Computed values

1. polar orthorhombic (Pca21) HfO2 with Ba on 3.12% of the cation sites and compensating vacancies on 1.56% of the O sites, clamped to the polar phase's (001) plane at -1% biaxial strain, in its own lowest orientation, one quasi-random Hf31BaO63 cell: LDA (remark: not checked against measurements) shortest pseudocubic lattice parameter 4.929 Å, median of the three pseudocubic lattice parameters 5.058 Å, longest pseudocubic lattice constant 5.150 Å
2. ZrO2 in the tetragonal P42/nmc phase with 6.25% scandium and 6.25% vanadium substitution on the cation sublattice, stress-free, Zr28Sc2V2O64 SQS supercell, one configuration: PBEsol (remark: not checked against measurements; the tetragonal cell is distorted, and is tetragonal only on average) shortest pseudocubic lattice parameter 5.063 Å, median of the three pseudocubic lattice parameters 5.084 Å, longest pseudocubic lattice constant 5.175 Å